Calculated properties

[RPBE//rev-vdW-DF2] loss of one F atom from adsorbed SiF2 to the surface, forming SiF* and F*, on Si-terminated CoSi2(111) (remark: not checked against measurements): ΔE_r (each adsorbed species calculated separately) = 0.13 eV
[DFT-PBEsol] Pt (space group Fm-3m), Zr on Pt's site next to a vacancy of Pt, in the lowest form on its migration path (remark: a rival form or path lies close; this method missed its lab check): trace of the relaxation volume tensor = -2.7 Å^3